DFT results

Within r2SCAN+rVV10, orthorhombic barium zinc fluoride (BaZnF₄) (Cmc2₁) is found to have a volumetric mass density of 5.33 g/cm3, an E_hull (compound itself excluded from the hull) of 6 meV per atom and a cohesive energy E_c of 4.69 eV atom⁻¹.

tetragonal Sr₂Cu₃O₄Cl₂ (I4/mmm) was studied in r2SCAN+rVV10 (remark: the magnetic order is undecided), where its net magnetization equals 0.09 μ_B/atom.

Within optB86b-vdW, NdBiOSe2 (P4/nmm) is found to have a volumetric mass density of 7.15 g/cm3 and an E_hull (compound itself excluded from the hull) of 29 meV per atom.

triclinic LiBaLaWO₆ (P1) was studied in r²SCAN, where its r2SCAN high-frequency relative permittivity equals 4.39.

hexagonal NiHfS₂ (P6₃mc) was studied in r²SCAN, where its net magnetization equals 0.00 μ_B/atom.

orthorhombic BaAlSiH (Pmn2₁) was studied in r2SCANh, where its net magnetization equals 0.00 μ_B/atom.

Within LDA against the same mixture, rhombohedral NiBO₃ (R3̄) (compare: mixture) is found to have a formation energy with respect to competing phases (LDA) of 111 meV per atom.

Within HSE06, orthorhombic CsTaSe₃ (Pnma) is found to have a theoretical VBM–CBM gap of 1.01 eV.

Within r²SCAN, triclinic LuThPt₂ (P1̄) is found to have a ΔE_f of -1.35 eV atom⁻¹.

rhombohedral Cs₂K₃AgAs₂ (R3̄m) was studied in r2SCAN+rVV10, where its theoretical VBM–CBM gap equals 1.27 eV.

Within r2SCAN+U, trigonal LiMnMo₂ReO₁₁ (P3) is found to have a ΔE_f of -1.99 eV atom⁻¹.

Within HSE06, triclinic HgTaBr₇ (P1) is found to have a theoretical VBM–CBM gap of 3.02 eV.